hexagonal WS2 (space group P63/mmc), 2H phase, stretched in the [0001] direction, transverse and shear stresses relaxed
functional: r2SCAN+rVV10
d(W–S) of the most stretched bond at tensile strain ε = 0%: 2.406 Å
d(W–S) of the most stretched bond at tensile strain ε = 1%: 2.407 Å
d(W–S) of the most stretched bond at tensile strain ε = 2.5%: 2.407 Å
d(W–S) of the most stretched bond at tensile strain ε = 5%: 2.407 Å
d(W–S) of the most stretched bond at tensile strain ε = 7.5%: 2.408 Å
d(W–S) of the most stretched bond at tensile strain ε = 8.8%: 2.408 Å